Calculated properties

Within DFT-HSE06, a neutral missing phosphorus atom (V_P) (site 1 of 2) in rubidium potassium gold phosphide RbK3Au2P2 [Pm] (32-atom supercell, elemental reference states) (remark: doubtful: it includes the strain energy of another functional's geometry) is found to have a formation energy of 2.97 eV.

Within AM05, cadmium incorporated on the vanadium sublattice (Cd_V) in ilmenite-type CuVO3 [R-3] (1 in every 8 substituted) (remark: doubtful) is found to have a total magnetic moment per cell of 0.028 μB and a max. atomic spin moment ms of 0.033 μB.

Cr2FeGaN [P4/mmm] was studied in DFT-PBEsol, where its electronic DOS in a window of about ±0.4 eV centered on the Fermi energy equals 0.930 states/eV per atom, its spin polarization near the Fermi level equals -8.78 % and its max. atomic spin moment ms equals 1.202 μB.

Mn substituting for Ta in Ba2LaTaO6 [R-3] (1 in 4) was studied in WC, where its total magnetic moment per cell equals 2.001 μB and its max. atomic spin moment ms equals 2.111 μB.

Within DFT-r2SCAN, V substituting for Pd in MoSi2-type Ti2Pd [I4/mmm] (1 in 9) is found to have a substitution energy E_sub of 1.48 eV.

the niobium vanadium molybdenum silicide Nb5VMo6Si4 [C2] was studied in PET-MAD-S 1.6 (machine-learned potential), where its bulk elastic modulus equals 183 GPa.

The (10-10) facet of intermetallic TiPt2Ga [P63/mmc] (10.9 Å thick) was studied in PET-OMat-S (machine-learned potential), where its specific surface energy equals 1.95 J/m2.

A film, in (100) orientation, of gold copper germanide Au2Cu8Ge (approximately 13 Å thick, indexed in the ordered unit cell, with Pt on the outermost Au sites) was studied in DFT-r2SCAN, where its electronic DOS in a window of about ±0.2 eV centered on the Fermi energy equals 0.336 states/eV per atom.

Silver incorporated on the strontium sublattice (Ag_Sr) in strontium tin oxide SrSnO3 [R-3c] (12.5% Ag substitution) was studied in DFT-r2SCAN, where its a equals 5.734 angstrom, its lattice parameter c equals 13.90 angstrom, its mean dopant–neighbour distance over the 3 closest atoms equals 2.392 angstrom and its atomic volume change ΔΩ/Ω0 equals -0.567 %.

Silicon incorporated on the aluminum sublattice (Si_Al) (next to 8 Al and 2 Ga) in intermetallic AlGa [Amm2] (1 in every 15 substituted) was studied in DFT-r2SCAN, where its a equals 8.949 angstrom, its unit cell dimension b equals 2.757 angstrom, its lattice parameter c equals 8.497 angstrom, its mean dopant–neighbour distance over the 10 closest atoms equals 2.766 angstrom and its atomic volume change ΔΩ/Ω0 equals -0.510 %.

The (110) surface of MgSc3Ir2 [P4/mmm] (8.8 Å film) was studied in mBEEF, where its workfunction equals 3.77 eV.

A neutral sulfur-on-selenium antisite defect (S_Se) (site 6 of 7) in Cd7 Mg1 S1 Se7 [P3m1] (supercell of 48 atoms) was studied in DFT-HSE06, where its mean outward NN displacement Δr around the defect equals -0.088 angstrom and its maximum atomic displacement in the host lattice equals 0.098 angstrom.

Within DFT-r2SCAN, Ge3 O1 Y5 [P63/mcm] is found to have an a of 8.434 angstrom and a lattice parameter c of 6.285 angstrom.

A neutral Ni vacancy in LaNi2GeN [C2/c] (30-atom cell, from the pure elements) was studied in PET-OMat-S (machine-learned potential), where its formation energy equals 1.38 eV.

Within PET-OMAD-S (machine-learned potential), LaIrPd [Imma] is found to have a volume of 19.0 A^3/atom.

Within DFT-PBEsol, a film, in (110) orientation, of intermetallic ScRu2Bi (film thickness ~9 Å) (remark: doubtful) is found to have an electronic DOS in a window of about ±0.2 eV centered on the Fermi energy of 0.764 states/eV per atom.

Within r2SCAN+rVV10, a neutral oxygen interstitial (O_i) in intermetallic Ru6IrAg [P4/mmm] (supercell of 32 atoms) is found to have an electronic DOS in a window of about ±0.4 eV centered on the Fermi energy of 1.041 states/eV per atom.

Within DFT-PBEsol, a film, in (11-20) orientation, of lanthanum scandium nickel silicide LaScNi2Si2 (approximately 8 Å thick, indexed in the ordered unit cell, with Ce on the outermost La sites) is found to have a workfunction of 3.94 eV.

Bromine incorporated on the tellurium sublattice (Br_Te) in titanium telluride TiTe [Pnma] (1 in every 16 substituted) was studied in DFT-r2SCAN, where its a equals 6.831 angstrom, its unit cell dimension b equals 3.763 angstrom, its lattice parameter c equals 6.684 angstrom, its mean dopant–neighbour distance over the 6 closest atoms equals 2.847 angstrom and its atomic volume change ΔΩ/Ω0 equals -0.418 %.

Within PET-OMat-S+D3(BJ) (machine-learned potential), a 2D sheet of Hf2 S5 Se1 Ti1 [Cm] (2L) is found to have a cleaving energy of 0.44 J/m2.

Within DFT-r2SCAN, the zirconium carbide Zr2C [C2/m] is found to have an a of 5.787 angstrom, a unit cell dimension b of 3.339 angstrom and a lattice parameter c of 5.724 angstrom.

A neutral H interstitial in Ag8Ga [I4/mmm] (27-atom cell) was studied in DFT-HSE06, where its electronic DOS in a window of about ±0.4 eV centered on the Fermi energy equals 0.218 states/eV per atom.

the tin bismuth selenide Sn5BiSe6 [C2/m] was studied in DFT-PBEsol, where its electronic DOS in a window of about ±0.4 eV centered on the Fermi energy equals 0.295 states/eV per atom.

Indium incorporated on the silver sublattice (In_Ag) in intermetallic Mg4La5Ag [P4/mmm] (1 in every 4 substituted) was studied in DFT-HSE06, where its electronic DOS in a window of about ±0.4 eV centered on the Fermi energy equals 0.868 states/eV per atom.

intermetallic LuCuAl [P31m] was studied in DFT-PBEsol, where its electronic DOS in a window of about ±0.4 eV centered on the Fermi energy equals 0.501 states/eV per atom.

A neutral missing zirconium atom (V_Zr) in intermetallic MgZr2Al [P4/mmm] (supercell of 36 atoms) was studied in r2SCAN+rVV10, where its electronic DOS in a window of about ±0.4 eV centered on the Fermi energy equals 0.747 states/eV per atom.

Within DFT-PBEsol, the (110) facet of intermetallic Ti2InAl [P4/mmm] (8.1 Å thick) is found to have a specific surface energy of 1.60 J/m2.

Within HSE12, the (100) facet of barium silver indium phosphide BaAgInP2 [C2/m] (12.9 Å thick) (remark: doubtful: it includes the strain energy of another functional's geometry) is found to have a specific surface energy of 0.30 J/m2.

the cesium silver gold bromide Cs8AgAuBr6 [Immm] was studied in MACE-MPA-0 (machine-learned potential), where its bulk elastic modulus equals 8 GPa.

Zinc incorporated on the nickel sublattice (Zn_Ni) (4-fold site) in gold nickel telluride AuNi5Te8 [I-4m2] (1 in every 10 substituted) was studied in DFT-r2SCAN, where its a equals 7.730 angstrom, its lattice parameter c equals 10.97 angstrom, its mean dopant–neighbour distance over the 4 closest atoms equals 2.660 angstrom and its atomic volume change ΔΩ/Ω0 equals 2.393 %.

The (100) facet of manganese zinc nitride MnZn2N3 [Cmc21] (9.4 Å thick) was studied in WC (remark: not the ground state), where its workfunction equals 4.01 eV.

Nb substituting for Hf in Hf2C [Fd-3m] (1 in 32) was studied in DFT-r2SCAN, where its a equals 9.231 angstrom, its mean dopant–neighbour distance over the 3 closest atoms equals 2.196 angstrom and its atomic volume change ΔΩ/Ω0 equals -0.399 %.